DFT results

When the reaction O-H* + Hf(NMe2)4 → O-Hf(NMe2)3* + HNMe2 (Hf(NMe2)4 = tetrakis(dimethylamido)hafnium) at a full inhibitor layer of (dimethylamino)trimethylsilane (bound by SiMe3(NMe2) + H* → SiC3H9* + C2H7N; 2.5 per nm²), less one molecule per cell, on amorphous HfO2 surface with an OH density of 6.7 nm⁻² (1.19 nm² cell, gas at 10 Pa) is calculated with transition-state theory on HSE06-D3(BJ)//r²SCAN+rVV10 (remark: not checked against measurements; from a constrained structure, not a true saddle; one patch of a glass that a learned potential made; with estimated vibrations), the Arrhenius activation energy at 250 °C, relative to the adsorbed state is 0.02 eV, the log10(k/s⁻¹) from the adsorbed state at 250 °C is 9.7, the decadic logarithm of the reverse reaction rate constant, k in s⁻¹, at 250 °C is 12.9 and the lg of the reactive collision probability at the surface at 250 °C is 0.0.
We ran transition-state theory on optB88-vdW//r²SCAN+rVV10 on the reaction Ti(NMe2)4 → C8H23N4Ti* + H* (by C-H scission; Ti(NMe2)4 = tetrakis(dimethylamido)titanium) on bare copper(111) (0.88 nm² cell, gas at 10 Pa) (remark: r2SCAN+rVV10 missed its lab check on sticking probabilities; crowded by its periodic images; with estimated vibrations) and found that its Arrhenius activation energy at 250 °C, relative to the adsorbed state is 0.80 eV, its log10(k/s⁻¹) from the adsorbed state at 250 °C is 5.9, its decadic logarithm of the reverse reaction rate constant, k in s⁻¹, at 250 °C is 11.4 and its lg of the reactive collision probability at the surface at 250 °C is -5.1.
When the reaction O-H* + HfCl4 → O-HfCl3* + HCl at a full inhibitor layer of (dimethylamino)trimethylsilane (bound by SiMe3(NMe2) + H* → SiC3H9* + C2H7N; 2.7 per nm²), less one molecule per cell, on amorphous MoO3, OH coverage 4.1 nm⁻² (native MoOx model) (1.46 nm² cell, gas at 10 Pa) is calculated with transition-state theory on rev-vdW-DF2//r²SCAN+rVV10 (remark: not checked against measurements; a surface atom is drawn up, over an unknown barrier; an unconfirmed saddle; one patch of a glass that a learned potential made; with estimated vibrations), the Arrhenius activation energy at 250 °C, relative to the adsorbed state is 0.58 eV, the log10(k/s⁻¹) from the adsorbed state at 250 °C is 7.5, the decadic logarithm of the reverse reaction rate constant, k in s⁻¹, at 250 °C is 12.2 and the lg of the reactive collision probability at the surface at 250 °C is -0.8.
We ran transition-state theory on ωB97M-V//r²SCAN+rVV10 on the reaction O-H* + MoO2Cl2 → O-MoO2Cl* + HCl at a full inhibitor layer of butanoic acid (bound by nPrCOOH + OH* → C4H7O2* + H2O; 3.4 per nm²) on amorphous SiO2 surface with an OH density of 4.1 nm⁻² (1.45 nm² cell, gas at 10 Pa) (remark: not checked against measurements; an unconfirmed saddle; one patch of a glass that a learned potential made; the slab has a lower form; with estimated vibrations) and found that its Arrhenius activation energy at 400 °C, relative to the adsorbed state is 1.62 eV, its log10(k/s⁻¹) from the adsorbed state at 400 °C is 1.1, its decadic logarithm of the reverse reaction rate constant, k in s⁻¹, at 400 °C is 11.6 and its lg of the reactive collision probability at the surface at 400 °C is -10.6.
We ran transition-state theory on optB88-vdW//r²SCAN+rVV10 on the reaction HfCl4 → HfCl3* + Cl* at a full inhibitor layer of 3-hexyne (bound by hexyne → C6H9* + ½ H2; 2.8 per nm²), less one molecule per cell, on bare TiN(100) (1.78 nm² cell, gas at 10 Pa) (remark: not checked against measurements; its electronic state is in doubt; with estimated vibrations) and found that its Arrhenius activation energy at 250 °C, relative to the adsorbed state is 0.91 eV, its log10(k/s⁻¹) from the adsorbed state at 250 °C is 4.4, its decadic logarithm of the reverse reaction rate constant, k in s⁻¹, at 250 °C is 11.8 and its log10 of the forward turnover frequency in s⁻¹ at 250 °C, neglecting the reverse reaction is 3.9.
We ran transition-state theory on optB88-vdW//r²SCAN+rVV10 on the reaction SiMe3(OMe) → C4H11OSi* + H* (by C-H scission; SiMe3(OMe) = methoxytrimethylsilane) on bare molybdenum(110) (1.12 nm² cell, gas at 10 Pa) (remark: r2SCAN+rVV10 missed its lab check on sticking probabilities; with estimated vibrations) and found that its Arrhenius activation energy at 250 °C, relative to the adsorbed state is 0.35 eV, its log10(k/s⁻¹) from the adsorbed state at 250 °C is 9.4, its decadic logarithm of the reverse reaction rate constant, k in s⁻¹, at 250 °C is 1.3 and its lg of the reactive collision probability at the surface at 250 °C is -0.5.
We ran transition-state theory on r²SCAN+rVV10 on the reaction O-H* + Mo(MeCp)(CO)2(NO) → O-Mo(CO)2(NO)* + MeCpH (Mo(MeCp)(CO)2(NO) = dicarbonyl(methylcyclopentadienyl)(nitrosyl)molybdenum) on hydroxylated monoclinic ZrO2(-111), with 4.5 bridging OH per nm² (1.33 nm² cell, gas at 10 Pa) (remark: this method missed its lab check on sticking probabilities; with estimated vibrations) and found that its Arrhenius activation energy at 250 °C, relative to the adsorbed state is 0.93 eV, its log10 of the first-order pre-exponential factor for reaction of the adsorbed species in s⁻¹ at 250 °C is 13.1, its log10(k/s⁻¹) from the adsorbed state at 250 °C is 4.2, its decadic logarithm of the reverse reaction rate constant, k in s⁻¹, at 250 °C is 11.4 and its lg of the reactive collision probability at the surface at 250 °C is -5.4.
We ran transition-state theory on HSE06-D3(BJ)//r²SCAN+rVV10 on the reaction O-H* + MoCl5 → O-MoCl4* + HCl at a full inhibitor layer of bis(dimethylamino)dimethylsilane (bound by SiMe2(NMe2)2 + H* → SiC4H12N* + C2H7N; 1.8 per nm²) on amorphous Al2O3 with 7.2 OH per nm² (1.11 nm² cell, gas at 10 Pa) (remark: not checked against measurements; from a constrained structure, not a true saddle; its electronic state is in doubt; one patch of a glass that a learned potential made; the slab has a lower form; the top may be a constrained point on the way into the layer; with estimated vibrations) and found that its Arrhenius activation energy at 400 °C, relative to the adsorbed state is 0.22 eV, its log10(k/s⁻¹) from the adsorbed state at 400 °C is 10.5, its decadic logarithm of the reverse reaction rate constant, k in s⁻¹, at 400 °C is 8.1 and its lg of the reactive collision probability at the surface at 400 °C is -2.2.
We ran transition-state theory on rev-vdW-DF2//r²SCAN+rVV10 on the reaction N-H* + MoO2(acac)2 → N-MoO2(acac)* + Hacac (MoO2(acac)2 = bis(acetylacetonato)dioxomolybdenum) at a full inhibitor layer of acetic acid (bound by AcOH + NH2* → C2H3O2* + NH3; 4.3 per nm²) on amorphous Si3N4 surface with 4.3 NH2 nm⁻² and 4.3 NH nm⁻² (1.16 nm² cell, gas at 10 Pa) (remark: not checked against measurements; an unconfirmed saddle; its edge-sharing tetrahedra may be unusually reactive; one patch of a glass that a learned potential made; the slab has a lower form; with estimated vibrations) and found that its Arrhenius activation energy at 250 °C, relative to the adsorbed state is 1.94 eV, its log10(k/s⁻¹) from the adsorbed state at 250 °C is -8.4, its decadic logarithm of the reverse reaction rate constant, k in s⁻¹, at 250 °C is 3.1 and its lg of the reactive collision probability at the surface at 250 °C is -19.6.
We ran transition-state theory on optB88-vdW//r²SCAN+rVV10 on the reaction Si(nPr)Cl3 → SiC3H7* + Cl* + Cl* + Cl* (Si(nPr)Cl3 = trichloro(propyl)silane) on bare tungsten(110) (1.13 nm² cell, gas at 10 Pa) (remark: r2SCAN+rVV10 missed its lab check on sticking probabilities; a higher saddle may lie on the way; an approximate top, which may be no true saddle; with estimated vibrations) and found that its Arrhenius activation energy at 250 °C, relative to the adsorbed state is 0.31 eV, its log10(k/s⁻¹) from the adsorbed state at 250 °C is 9.2, its decadic logarithm of the reverse reaction rate constant, k in s⁻¹, at 250 °C is -29.2 and its lg of the reactive collision probability at the surface at 250 °C is -0.7.
We ran transition-state theory on optB88-vdW//r²SCAN+rVV10 on the reaction AlEt3 → AlEt2* + Et* (AlEt3 = triethylaluminium) at a full inhibitor layer of aniline (bound by aniline → C6H6N* + ½ H2; 1.9 per nm²) on bare ruthenium(0001) (1.57 nm² cell, gas at 10 Pa) (remark: not checked against measurements; from a constrained structure, not a true saddle; with estimated vibrations) and found that its Arrhenius activation energy at 250 °C, relative to the adsorbed state is 0.89 eV, its log10(k/s⁻¹) from the adsorbed state at 250 °C is 4.5, its decadic logarithm of the reverse reaction rate constant, k in s⁻¹, at 250 °C is 1.9 and its lg of the reactive collision probability at the surface at 250 °C is -0.1.
We ran transition-state theory on optB88-vdW//r²SCAN+rVV10 on the reaction Si-H* + MoO2Cl2 → Si-MoO2Cl* + HCl on Si(110), with one H on each top Si atom (1.25 nm² cell, gas at 10 Pa) (remark: r2SCAN+rVV10 missed its lab check on sticking probabilities; a higher saddle may lie on the way; a spin crossing wasn't calculated; from a constrained structure, not a true saddle; with estimated vibrations) and found that its Arrhenius activation energy at 250 °C, relative to the adsorbed state is 0.98 eV, its log10(k/s⁻¹) from the adsorbed state at 250 °C is 2.4 and its lg of the reactive collision probability at the surface at 250 °C is -10.6.